First-principles data

orthorhombic Cu₂GeSeTe₂ (0 1 0) in Imm2, film 12.3 angstroms in thickness | r2SCAN meta-GGA | workfunction: 4.86 eV
trigonal RhKRb₂Cl₆ in P3̄m1 | rev-vdW-DF2 | elastic tensor component C33: 21.53 GPa | elastic tensor component C44: 4.33 GPa | Poisson's ratio ν_H in the Hill approximation: 0.229 | aggregate compressional wave velocity V_P: 2.707 km s⁻¹ | isotropic aggregate V_S: 1.604 km s⁻¹ | Debye temperature from elastic constants: 166.7 K